Simulation summary

DFT (PBE) predicts that fluorite-type PtAl2 [Fm-3m, cubic] (remark: without LO-TO splitting) has a top zone-centre optical mode of 286 cm⁻¹.
rev-vdW-DF2 predicts that CrSe2 [P-3m1] has an atomic volume of 19.8 Å³ per atom.